First-principles data

clean Si(100) surface with the p(2×2) buckled-dimer reconstruction, one impact of a neutral 50 eV Ar atom, incident at 30° from the normal, on a line that passes 0.40 Å from Si 0.7 Å below the top and 1.33 Å from Si 1.4 Å below the top, slab at 0 K / r2SCAN molecular dynamics (remark: not checked against measurements; the slab is thin for this impact; one trajectory, not a mean) / reflected Ar kinetic energy: 6.80 eV / reflected Ar energy as a percentage of its incident energy: 13.6 % / polar exit angle θf of scattered Ar, measured from the normal: 53 ° / scattering angle of reflected Ar relative to the incident direction: 109 °
free sheet of graphene, one impact of a neutral 35 eV Ar atom, incident along the normal, aimed at a point 0.1 Å from the middle of the widest gap between the top atoms, on a line that passes 1.32 Å from C at the top and 1.36 Å from C at the top, slab at 0 K / r2SCAN molecular dynamics (remark: not checked against measurements; one trajectory, not a mean) / reflected Ar kinetic energy: 1.51 eV / reflected Ar energy as a percentage of its incident energy: 4.3 % / polar exit angle θf of scattered Ar, measured from the normal: 6 ° / scattering angle of reflected Ar relative to the incident direction: 174 °